Calculated properties

thermal ALD of CoAl on Al/Co-terminated CoAl(110) from Co(tmeda)Cl2, then Al(C2H5)3 (doses: 10 Pa for 2 s then 100 Pa for 10 s, with 5 s purges, tmeda: tetramethylethylenediamine) was studied in a mean-field microkinetic model on RPBE//rev-vdW-DF2 (worse than guessing on published processes) (remark: this model missed its lab check; the model has no sink for the precursor's carbon, so any that stays limits growth; no growth of CoAl, with solid C favoured; that may be false, as this functional puts deposition too far uphill; not yet steady), where its net number of Al atoms deposited per unit area per cycle at 300 °C equals 0.00 atoms/nm², its net number of Co atoms deposited per unit area per cycle at 300 °C equals 0.00 atoms/nm², its net number of Al atoms deposited per unit area per cycle at 400 °C equals 0.10 atoms/nm² and its net number of Co atoms deposited per unit area per cycle at 400 °C equals 0.00 atoms/nm².

Within a mean-field microkinetic model on rev-vdW-DF2 (worse than guessing on published processes), thermal ALD of CuAl on Al/Cu-terminated η2-CuAl(001) (axes b < c < a) from Cu(P(CH3)3)Cp, then AlCl3, then H2 (doses: 10 Pa for 2 s then 100 Pa for 10 s then 100 Pa for 10 s, with 5 s purges) (remark: this model missed its lab check; the precursor already loosens a ligand as it lands; the model has no sink for the precursor's carbon, so any that stays limits growth; saturation is unsure, as dense layers rebuild the surface; self-limited growth, off the film's composition, with solid C favoured) is found to have a net number of Al atoms deposited per unit area per cycle at 300 °C of 0.00 atoms/nm², a net number of Cu atoms deposited per unit area per cycle at 300 °C of 1.0 atoms/nm², a net number of Al atoms deposited per unit area per cycle at 400 °C of 0.00 atoms/nm² and a net number of Cu atoms deposited per unit area per cycle at 400 °C of 5.5 atoms/nm².

Within a mean-field microkinetic model on optB88-vdW//rev-vdW-DF2 (worse than guessing on published processes), thermal ALD of NiAl on Al-terminated NiAl(100) from Ni(EtCp)2, then AlH(CH3)2 (doses: 10 Pa for 2 s then 100 Pa for 10 s, with 5 s purges) (remark: this model missed its lab check; the model has no sink for the precursor's carbon, so any that stays limits growth; saturation is unsure, as dense layers rebuild the surface; the cycles deposit an excess of the co-reactant's metal, with solid C favoured; the co-reactant alone keeps depositing its own metal) is found to have a net number of Al atoms deposited per unit area per cycle at 200 °C of 9800 atoms/nm², a net number of Ni atoms deposited per unit area per cycle at 200 °C of 0.00 atoms/nm², a net number of Al atoms deposited per unit area per cycle at 300 °C of 140000 atoms/nm², a net number of Ni atoms deposited per unit area per cycle at 300 °C of 0.00 atoms/nm², a net number of Al atoms deposited per unit area per cycle at 400 °C of 350000 atoms/nm² and a net number of Ni atoms deposited per unit area per cycle at 400 °C of 0.00 atoms/nm².

Within a mean-field microkinetic model on RPBE//rev-vdW-DF2 (worse than guessing on published processes), thermal ALD of RhAl on Al/Rh-terminated RhAl(110) from Rh(Me-amd)(CO)2, then Al(CH3)3 (doses: 10 Pa for 2 s then 100 Pa for 10 s, with 5 s purges, Me-amd: N,N'-dimethylacetamidinate) (remark: this model missed its lab check; growth from the precursor alone may be false; the precursor already loosens a ligand as it lands; the model has no sink for the precursor's carbon, so any that stays limits growth; unlimited, CVD-like growth from an endless supply of gas, off the film's composition, with solid C favoured) is found to have a net number of Al atoms deposited per unit area per cycle at 300 °C of 0.025 atoms/nm².

the thermal RuAl ALD sequence Ru3(CO)12/purge/Al(CH3CH(CH2)CH3)3/purge on Al/Ru-terminated RuAl(110) (doses: 10 Pa for 2 s then 100 Pa for 10 s, with 5 s purges) was studied in a mean-field microkinetic model on optB88-vdW//rev-vdW-DF2 (worse than guessing on published processes) (remark: this model missed its lab check; growth from the precursor alone may be false; the model has no sink for the precursor's carbon, so any that stays limits growth; unlimited, CVD-like growth from an endless supply of gas, off the film's composition, with solid C favoured), where its net number of Al atoms deposited per unit area per cycle at 400 °C equals 1500 atoms/nm² and its net number of Ru atoms deposited per unit area per cycle at 400 °C equals 66000 atoms/nm².

Within a mean-field microkinetic model on optB88-vdW//rev-vdW-DF2 (worse than guessing on published processes), thermal ALD of ZrAl3 on Al-terminated D023-ZrAl3(110) from ZrCpCl3, then Al(CH3CH(CH2)CH3)3 (doses: 10 Pa for 2 s then 100 Pa for 10 s, with 5 s purges) (remark: this model missed its lab check; the model has no sink for the precursor's carbon, so any that stays limits growth; no growth of ZrAl3, with solid Al4C3 favoured; that may be false, as this functional puts deposition too far uphill; the co-reactant alone keeps depositing its own metal) is found to have a net number of Al atoms deposited per unit area per cycle at 200 °C of 0.16 atoms/nm² and a net number of Zr atoms deposited per unit area per cycle at 200 °C of 0.00 atoms/nm².